Simulation summary

- Pd₂Te₃ (space group R3̄): DFT (r2SCAN) formation energy -0.33 eV/atom
- FeNb3Se10 (space group Pm): r²SCAN+rVV10 formation energy -0.73 eV/atom
- C₃₂H₃₀Fe₂N₄O₂ (space group P1̄): r²SCAN+rVV10 formation energy -0.04 eV/atom
- Rh₃Zn₃Sb (space group R3̄m): DFT (r2SCAN) formation energy -0.41 eV/atom
- Ra₆NpO₈ (space group Fm3̄m): r²SCAN+U formation energy -2.83 eV/atom
- Fr₂Cu₃CoF₁₂ (space group C2/m): r²SCAN+U formation energy -2.23 eV/atom
- C₁₈H₁₇FN₂O (space group P1̄): r²SCAN+rVV10 formation energy -0.12 eV/atom
- RaGa2GeSe6 (space group P1): r²SCAN+rVV10 formation energy -0.99 eV/atom
- Ir₂CuGe (space group Fm3̄m): DFT (r2SCAN) formation energy -0.09 eV/atom
- SrZnP2 (space group Pnma): DFT (r2SCAN) formation energy -0.80 eV/atom
- Tm2Ni21B6 (space group Fm-3m): DFT (r2SCAN) formation energy -0.35 eV/atom
- Sc₂ZrNiAg₂Al₃ (space group Amm2): DFT (r2SCAN) formation energy -0.47 eV/atom
- TaRu₇ (space group P6̄m2): DFT (r2SCAN) formation energy -0.10 eV/atom
- C₁₆H₁₀ClN₃O₂Zn (space group P2₁/m): r²SCAN+rVV10 formation energy -0.18 eV/atom
- C₂₄H₂₆N₄O₄ (space group P1̄): r²SCAN+rVV10 formation energy -0.14 eV/atom
- Zr₆Sn₂P (space group P6̄2m): DFT (r2SCAN) formation energy -0.81 eV/atom
- Rb₃PbNp₂O₉ (space group P3̄m1): DFT (r2SCAN) formation energy -2.46 eV/atom
- Rb2UO2S2 (space group C2/m): r²SCAN+rVV10 formation energy -2.31 eV/atom
- Pd₃CuAl (space group Cmcm): DFT (r2SCAN) formation energy -0.57 eV/atom
- YPtAl₄Ge₂ (space group R3̄m): DFT (r2SCAN) formation energy -0.74 eV/atom
- Ti₃Ge (space group Pmmn): DFT (r2SCAN) formation energy -0.44 eV/atom
- BaLa₂Te₃ (space group P3̄m1): r²SCAN+rVV10 formation energy -1.92 eV/atom
- Mn₄O₇F (space group Pc): r²SCAN+U formation energy -1.93 eV/atom
- YAgSe₂ (space group P3m1): r²SCAN+rVV10 formation energy -1.40 eV/atom
- Zr2BiAs (space group R-3m): DFT (r2SCAN) formation energy -0.87 eV/atom
- (PCl₄)(ICl₂) (space group P4̄2₁m): r²SCAN+rVV10 formation energy -0.71 eV/atom
- Y₃Co₈ (space group Im3̄m): DFT (r2SCAN) formation energy -0.14 eV/atom
- Ta₅Au (space group Cmmm): DFT (r2SCAN) formation energy -0.03 eV/atom
- MgPdAuZn (space group Pmmm): DFT (r2SCAN) formation energy -0.54 eV/atom
- skutterudite ThOs₄P₁₂: DFT (r2SCAN) formation energy -0.73 eV/atom
- SrIn₂USe₄ (space group P2/m): r²SCAN+rVV10 formation energy -1.25 eV/atom
- RbNa₂Np₂O₇ (space group I4/mmm): DFT (r2SCAN) formation energy -2.75 eV/atom